Calculated properties

The Al–Si antisite pair in Fe2Al3Si (Fd-3m, cubic) (charge: 0) was studied in DFT (r2SCAN), where its energy to exchange two nearby atoms equals 0.98 eV.

Vac_{In} in wolframite InTaO4 was studied in r²SCAN with HSE06 band edges (remark: further charges may be stable), where its unpaired electrons (charge +2) equals 1, its unpaired electrons (charge +1) equals 2 and its unpaired electrons (charge -3) equals 0.00.

Vac_{S} in Sb2TeS2 (R3m, rhombohedral) (3a site, fractional coordinates 0, 0, 0.83, growth limit where the defect forms most readily) was studied in r²SCAN+rVV10 with HSE06 band edges (remark: further charges may be stable), where its formation energy with Fermi level in mid gap equals 0.00 eV.

In_{Cd} in BeCdSn2As4 (I-4, tetragonal) was studied in hybrid DFT (HSE06) (remark: further charges may be stable), where its transition level above valence band (+1/0) equals 0.83 eV and its transition level below conduction band (+1/0) equals 0.00 eV.

Within DFT (r2SCAN), the (110) surface of Au4Ga (Cmmm) (ending in Au over Au and Ga) is found to have a surface energy of 0.8 J/m2.

The (S_{C} + S_{C}) complex in 4H-SiC was studied in hybrid DFT (HSE06) (remark: S_C–S_C(+4) may not be converged), where its net spin moment (charge +4) equals 0 μB.

The (100) surface of Cu3PSe4 (Pmn21, orthorhombic) (terminated by a half layer of Cu2Se2, with CuPSe2 beneath) was studied in DFT (r2SCAN), where its tensile surface stress averaged over directions equals 0.6 N/m.

Within DFT (r2SCAN), migration of the Fe interstitial in zinc blende ZnTe (neutral, unpaired electrons: 2) (remark: The search reached its limit of time before it had tried every likely hop, so a lower path is likelier than usual; By HSE06's final energies the form with 4 unpaired electrons is 0.06 eV lower, but its own barrier failed a test; this method missed its lab check) is found to have a migration barrier (in all three dimensions) of 0.47 eV.